## IrNiLaGe$_{2}$ (P4/nmm, #129)
r2SCAN meta-GGA results
magnitude of e²qQ/h at the Ni site: 7.13 MHz
highest zero-field quadrupole resonance frequency of the Ni nuclei: 3.57 MHz